First-principles data

[HSE06, with r²SCAN's spin-orbit correction] wurtzite ZnSe in P6_3mc, light: 520, lifetime: 1, gap: HSE06, bands: semilocal: calculated bandgap of the PV cell absorber = 2.26 eV; vs experimental value: band gap = 2.8 eV (wurtzite, 300 K, direct)
[r²SCAN+rVV10] beta-GaS in P6_3/mmc, spin-unpolarized: formation energy = -0.77 eV/atom; vs experimental value: GaS (P63/mmc): formation enthalpy = -46.4 kcal/mol, or -1.01 eV/atom (298 K, combustion calorimetry)
[r²SCAN] Mn4Rh3Pt in P4/mmm (remark: the crystal is unstable): ΔE for release of Mn(s) = 0.80 eV per Mn atom
[r²SCAN] AgRuTaO5 in P21/c: formation energy = -1.79 eV/atom